Calculated properties

According to PBEsol on HSE06 geometries, S substituting for O next to Sr substituting for Hf in monoclinic HfO2 (charge -1, spin 1/2, on the O site with 3 Hf at a mean 2.08 Å, about C1 symmetry, nucleus: Hf with 7 O at 2.06 to 2.25 Å and 1 S at 2.73 Å, 2.73 Å from the atom with the most spin) (remark: this charge is never the stable one) has a net spin on the atom (in its Voronoi cell) of -0.004 electrons.
At the DD-PBE0 on HSE06 geometries level, Sn on Si's site next to interstitial Ni in diamond cubic Si (Fd-3m) (charge +1, spin 1/2, about Cs symmetry, nucleus: Si with 4 Si at 2.34 to 2.47 Å and 1 Ni at 2.37 Å, 2.37 Å from the atom with the most spin, mean of 2 alike) (remark: sensitive to the k-mesh) shows a net spin on the atom (in its Voronoi cell) of 0.015 electrons.
According to DD-PBE0 on HSE06 geometries, Mg substituting for Si in beta-SiC (3C polytype, charge +1, spin 3/2, about Td symmetry, nucleus: Si with 4 C at 1.88 to 1.89 Å, 3.42 Å from the atom with the most spin, mean of 12 alike) has a net spin on the atom (in its Voronoi cell) of -0.001 electrons.
At the hybrid DFT (HSE06) level, Sr on Hf's site next to Ti on Hf's site in HfZrO4 (Pc) (polar orthorhombic phase, Hf and Zr in alternate (001) planes, charge -1, spin 1/2, about C1 symmetry, nucleus: Hf with 7 O at 2.03 to 2.27 Å, 2.08 Å from the atom with the most spin) (remark: this charge is never the stable one) shows a net spin on the atom (in its Voronoi cell) of -0.014 electrons, a net s spin on the atom (in its PAW sphere) of -0.001 electrons, a net p spin on the atom (in its PAW sphere) of -0.001 electrons and a net d spin on the atom (in its PAW sphere) of -0.014 electrons.
According to DD-PBE0 on HSE06 geometries, Nb substituting for Zr next to Y substituting for Zr in monoclinic ZrO2 (charge -1, spin 1/2, about C1 symmetry, nucleus: Nb with 7 O at 2.01 to 2.28 Å, part of the defect and with the most spin) has a net spin on the atom (in its Voronoi cell) of 0.749 electrons.